delta-HAlO₂ (Pnnm) / PBE+D3(BJ) / heat of formation: -2.35 eV/atom; vs observed: HAlO2 (boehmite, Cmcm): formation enthalpy = -2.55 eV/atom (298 K)
cubic zinc monoxide (F4̄3m), biaxially strained by +2% in the (111) plane / PBEsol+D3(BJ) / lowest Γ-point phonon frequency excluding acoustic modes (imaginary reported as negative): 407.7 cm^-1
Eu12Rh5Sb (Immm) / PBE+U / magnetic moment per atom: 4.86 μB per atom
B3Al3P5As (Pmm2) / PBE / heat of formation: -0.22 eV/atom
FeCo6Pt (P4/mmm) / PET-OMat-S (machine-learned potential) / heat of formation: -0.01 eV/atom
tetragonal K₂NaNi₂F₇ (I4/mmm) / r2SCAN / largest atomic spin magnetic moment: 1.720 μB
monoclinic SnSiO₄ (P2) / PBE / CBM effective mass: 0.52 m0
rhombohedral Ga₂TeS (R3̄m) / PBE / bulk elastic modulus: 54 GPa
tetragonal silver aluminum ditelluride (I4̄2d), +1.5% axial strain in the [100] direction / LDA (remark: without LO-TO splitting) / ω_max(Γ): 315 cm^-1
orthorhombic NbRu₂IrO₈ (Cmm2), +1% axial strain in the [001] direction / SevenNet-l3i5 (machine-learned potential) / E_strained − E_unstrained: 0.596 meV atom⁻¹ / uniaxial normal stress (compression negative): 1.774 GPa
tetragonal yttrium orthotantalate (P4̄m2) / vdW-DF / hole effective mass m_h* harmonically averaged over directions: 1.534 m0
rutile GeO2 (P42/mnm) / PBEsol+D3(BJ) / bulk elastic modulus: 212 GPa; vs observed: bulk modulus = 259 GPa (tetragonal)